First-principles data

[DFT-r2SCAN] filled skutterudite Os4NdAs12: elastic constant (C11) = 281 GPa, elastic constant (C12) = 76.6 GPa, elastic constant (C44) = 80.7 GPa
[r²SCAN+rVV10] orthorhombic CdK2BrCl3 (Immm): electron density of states mass = 0.54 m_e, effective density of conduction states at 300 K = 1e+19 per cm³, distance to the next conduction band = 1.85 eV, hole mass = 0.88 m_e, hole density of states mass = 2.1 m_e, effective density of valence states at 300 K = 7.9e+19 per cm³
[DFT-r2SCAN] tetragonal Co3W (I4/mmm): elastic constant (C11) = 365 GPa, elastic constant (C12) = 246 GPa, elastic constant (C13) = 210 GPa, elastic constant (C33) = 433 GPa, elastic constant (C44) = 185 GPa, elastic constant (C66) = 224 GPa
[DFT-r2SCAN] orthorhombic IrMnCuS4 (Imma): states at Fermi level with spin-orbit coupling = 0.20 per eV per atom, cohesive energy with spin-orbit coupling = 4.26 eV/atom
[r²SCAN+U shifted to the HSE06 gap] BaMn(PO4)2 (P-3): refractive index at 589 nm (across c) = 1.98, refractive index at 589 nm (along c) = 2.00
[DFT-r2SCAN] tetragonal ZnPd2Fe (P4/mmm): calculated band gap = 0.0 eV
[r²SCAN+U] Ca2MnTaO6 (P21/c): electron mass (normal to the ab plane) = 0.43 m_e, electron mass (along b) = 0.97 m_e, electron mass (along a) = 1.0 m_e
[DFT-r2SCAN] La2CuSi (Amm2): states at the Fermi level = 0.67 per eV per atom